First-principles data

crystal & symmetry & method & remark & energy of mixing from PdNi2Si2 and PdPt2Si2 in the P4/mbm structure [meV/atom] \\
\hline
PtNiPdSi2 & Pmc21, no. 26 & WC & doubtful: it includes the strain energy of another functional's geometry & 20.58 \\